DFT results

HISS run on interstitial oxygen near the interface between amorphous Al2O3 and the underlying amorphous InGaZn4O7, 0.1 Å inside a-Al2O3 from interface 1, coordinated by 2 O (q = +2) or by 2 Al and 3 Zn (q = -2) (remark: one site in one model; a metastable level in HSE06; not converged with the cell's size; its depth differs with its charge; the same calculation in HSE06 missed its lab check) finished: E_t − E_v (+2/+1), a-InGaZn4O7 = 1.99 eV